- O at a subsurface interstitial site of the Co/Si-terminated CoSi2(110) surface, weakest-bound O at 9.9 atoms/nm² (8/cell), most stable subsurface site at depth ≤ 2.15 Å, others still adsorbed: r2SCAN+rVV10 on rescaled rev-vdW-DF2 geometries (remark: the same calculation in rev-vdW-DF2 missed its lab check on pure metals; metastable, as a structure with a displaced host atom lies lower) energy with respect to surface-adsorbed O 1.08 eV
- O at a subsurface interstitial site of the Al/Ru-terminated RuAl(110) surface, weakest-bound O at 10.5 atoms/nm² (8/cell), most stable subsurface site at depth ≤ 2.15 Å, others still adsorbed: RPBE on rescaled rev-vdW-DF2 geometries (remark: the same calculation in rev-vdW-DF2 missed its lab check on pure metals) energy with respect to surface-adsorbed O 1.03 eV